Formula, Space group, System, Theory, Cleavage energy [J/m2]
VPtSe3Te, Pm, "sheet, 2 layers", r²SCAN+D3(BJ), 0.5
NbWSnS6, Cm, "sheet, 2 layers", r²SCAN+D3(BJ)-ATM, 0.3
Pb2GeBr6, P-31m, "sheet, 4 layers", r²SCAN+rVV10, 0.2
4H-cadmium dibromide, -, "2D sheet, 4 layers thick", rVV10, 0.3